Simulation summary

Q: What does Stillinger-Weber (force field) give for rhombohedral Cd2Zn2S3Te (No. 160) (-3% equibiaxial strain in (0001), other strain components zero) (remark: without LO-TO splitting)?
A: The highest phonon wavenumber at q = 0 (without LO–TO splitting) is 479 1/cm.

Task: estimate the DFT (PBEsol) result for monoclinic RbC2N2Br (No. 12) ((001) in-plane biaxial strain of -0.75%) (remark: without LO-TO splitting).
Answer: highest phonon wavenumber at q = 0 (without LO–TO splitting) 2139 1/cm

Q: What does DFT (r2SCAN) give for monoclinic TaPt5 (No. 12) ((001) in-plane biaxial strain of -1.5%) (remark: without LO-TO splitting)?
A: The highest phonon wavenumber at q = 0 (without LO–TO splitting) is 185 1/cm.

Q: What does SevenNet-0 (machine-learned potential) give for monoclinic Cs2Li2PtO4 (No. 12) (remark: without LO-TO splitting)?
A: The highest phonon wavenumber at q = 0 (without LO–TO splitting) is 653 1/cm.

Q: What does DFT (r2SCAN) give for tetragonal Sc3Ir2Ag (No. 123) (remark: without LO-TO splitting)?
A: The highest phonon wavenumber at q = 0 (without LO–TO splitting) is 322 1/cm.

Task: estimate the rVV10 result for N2SeS2O2 (C2/c) (at 1.5 GPa) (remark: without LO-TO splitting).
Answer: highest phonon wavenumber at q = 0 (without LO–TO splitting) 1118 1/cm

Task: estimate the vdW-DF3-opt2 result for rhombohedral GePTe3 (No. 148) ((0001) in-plane biaxial strain of -1.5%) (remark: without LO-TO splitting).
Answer: highest phonon wavenumber at q = 0 (without LO–TO splitting) 286 1/cm

Task: estimate the DFT (PBEsol) result for tetragonal MgZnO2 (No. 129) (+3% strain applied along the [100] axis) (remark: without LO-TO splitting).
Answer: highest phonon wavenumber at q = 0 (without LO–TO splitting) 574 1/cm

Q: What does hybrid DFT (HSE06) give for tetragonal AZTS (Ag2ZnSnS4) (No. 82) (at 2 gigapascals) (remark: without LO-TO splitting)?
A: The highest phonon wavenumber at q = 0 (without LO–TO splitting) is 359 1/cm.

Q: What does MACE-MPA-0 (machine-learned potential) give for tetragonal PdCu4 (No. 87) (uniaxial ε_[001] = +2.25%, ε⊥ = 0) (remark: without LO-TO splitting)?
A: The highest phonon wavenumber at q = 0 (without LO–TO splitting) is 196 1/cm.

Q: What does DFT (r2SCAN) give for TiCrC2 (R3m) (remark: without LO-TO splitting)?
A: The highest phonon wavenumber at q = 0 (without LO–TO splitting) is 715 1/cm.

Q: What does hybrid DFT (HSE06) give for trigonal LaZrCo2Si2 (No. 164) (remark: without LO-TO splitting)?
A: The highest phonon wavenumber at q = 0 (without LO–TO splitting) is 329 1/cm.

Task: estimate the PET-MAD-S 1.6 (machine-learned potential) result for AuSnSb (P3m1) (at 6 GPa) (remark: without LO-TO splitting).
Answer: highest phonon wavenumber at q = 0 (without LO–TO splitting) 139 1/cm

Q: What does DFT (PBEsol) give for BiGaO3 (R3c) (remark: without LO-TO splitting)?
A: The highest phonon wavenumber at q = 0 (without LO–TO splitting) is 659 1/cm.

Task: estimate the PET-OMat-S (machine-learned potential) result for rhombohedral CsLaSSe (No. 160) (remark: without LO-TO splitting).
Answer: highest phonon wavenumber at q = 0 (without LO–TO splitting) 206 1/cm

Task: estimate the DFT (PBEsol) result for orthorhombic BaCaGa4O8 (No. 44) (at 5 gigapascals) (remark: without LO-TO splitting).
Answer: highest phonon wavenumber at q = 0 (without LO–TO splitting) 776 1/cm

Task: estimate the DFT (PBEsol) result for orthorhombic GaAl2N3 (No. 44) (remark: without LO-TO splitting).
Answer: highest phonon wavenumber at q = 0 (without LO–TO splitting) 715 1/cm

Q: What does hybrid DFT (HSE06) give for tetragonal IrCo3Al4 (No. 123) (remark: without LO-TO splitting)?
A: The highest phonon wavenumber at q = 0 (without LO–TO splitting) is 461 1/cm.

Q: What does DFT (r2SCAN) give for orthorhombic lanthanum scandium oxide ((001) in-plane biaxial strain of +1.6%) (remark: without LO-TO splitting)?
A: The highest phonon wavenumber at q = 0 (without LO–TO splitting) is 649 1/cm.

Q: What does DFT (PBEsol) give for Ag2ZnSiS4 (Pc) (-1% uniaxial strain along [001]) (remark: without LO-TO splitting)?
A: The highest phonon wavenumber at q = 0 (without LO–TO splitting) is 508 1/cm.

Task: estimate the PET-OMAD-S+D3(BJ) (machine-learned potential) result for monoclinic Na2TeBr4I2 (No. 12) (remark: without LO-TO splitting).
Answer: highest phonon wavenumber at q = 0 (without LO–TO splitting) 199 1/cm

Task: estimate the DFT (PBEsol) result for tetragonal Ti2Ru3IrAl2 (No. 119) (remark: without LO-TO splitting).
Answer: highest phonon wavenumber at q = 0 (without LO–TO splitting) 391 1/cm

Q: What does r²SCAN+rVV10 give for 2H-tungsten(IV) telluride (No. 194) (remark: without LO-TO splitting)?
A: The highest phonon wavenumber at q = 0 (without LO–TO splitting) is 246 1/cm.

Task: estimate the DFT (PBEsol) result for orthorhombic CsPSSe2 (No. 71) (remark: without LO-TO splitting).
Answer: highest phonon wavenumber at q = 0 (without LO–TO splitting) 509 1/cm

Q: What does WC give for BaCuSn (P-6m2) (remark: without LO-TO splitting)?
A: The highest phonon wavenumber at q = 0 (without LO–TO splitting) is 195 1/cm.

Task: estimate the SevenNet-l3i5 (machine-learned potential) result for tetragonal Hf3CB2 (No. 139) (remark: without LO-TO splitting).
Answer: highest phonon wavenumber at q = 0 (without LO–TO splitting) 598 1/cm

Task: estimate the hybrid DFT (HSE06) result for cubic Mn3Ge (No. 225) (remark: without LO-TO splitting).
Answer: highest phonon wavenumber at q = 0 (without LO–TO splitting) 212 1/cm

Task: estimate the MACE-MPA-0 (machine-learned potential) result for HgZn3S2Se2 (Pm) (+3% uniaxial strain along [100], other dimensions held) (remark: without LO-TO splitting).
Answer: highest phonon wavenumber at q = 0 (without LO–TO splitting) 278 1/cm

Q: What does SevenNet-l3i5 (machine-learned potential) give for RhCu (I41/amd) (remark: without LO-TO splitting)?
A: The highest phonon wavenumber at q = 0 (without LO–TO splitting) is 191 1/cm.

Q: What does SevenNet-l3i5 (machine-learned potential) give for rhombohedral Cd2Hg3Te5 (No. 160) ((0001) in-plane biaxial strain of -3%) (remark: without LO-TO splitting)?
A: The highest phonon wavenumber at q = 0 (without LO–TO splitting) is 143 1/cm.

Q: What does DFT (r2SCAN) give for cubic HfOs4Pt (No. 216) (remark: without LO-TO splitting)?
A: The highest phonon wavenumber at q = 0 (without LO–TO splitting) is 257 1/cm.

Q: What does HSE12s give for cubic MnCo2Al (No. 225) ((001) in-plane biaxial strain of +0.8%) (remark: doubtful; without LO-TO splitting)?
A: The highest phonon wavenumber at q = 0 (without LO–TO splitting) is 267 1/cm.